Calculated properties

| Compound | System | Method | Remark | NQCC C_Q for ¹⁷O [MHz] |
|---|---|---|---|---|
| InGaZnO<sub>4</sub> in the amorphous state | O atom (bonded to 1 In, 1 Ga and 2 Zn; to 1 In, 1 Ga and 1 Zn without the defect; 2.76 Å from the defect) at an O vacancy (charge 0; the missing O was bonded to 1 In and 3 Zn; nearest metals In at 1.6 Å, Zn at 1.8 Å, Zn at 2.2 Å, Zn at 2.6 Å and In at 3.2 Å) | HSE06 on r²SCAN geometries | such values missed their lab check; a learned potential made the glass | 3.44 |